According to r2SCAN+rVV10 with HSE06 band edges, the PtSTe/PtS2 vdW heterojunction (remark: this method failed a lab check: barrier for holes) has a barrier height for holes going from PtS2 to PtSTe of -1.65 eV.
At the r²SCAN level, CoTa3B5 (P-62c, hexagonal) shows a lattice mismatch strain on ZnO(0001) (best symmetry-preserving match) of 1.0 %, a minimum matching area on ZnO(0001) within 2% lattice mismatch of 27 Å², a lattice mismatch strain with ZnO(0001) for the best simple match that retains symmetry of 1.0 % and an in-plane strain for the best simple epitaxial match to (0001)-oriented ZnO of 1.0 %.